Au8ZnIn2 in Immm | r2SCAN meta-GGA | L* value: 89 | a* value: 0.00 | CIE 1976 b* coordinate: 5 | C* value in CIELAB color space: 5
KTl3U2Te6 in C2/m | r²SCAN+rVV10 | mean net atomic charge of K from Bader analysis: 0.77 e | mean net atomic charge of Tl from Bader analysis: 0.49 e | mean net atomic charge of U from Bader analysis: 1.75 e | mean net atomic charge of Te from Bader analysis: -0.95 e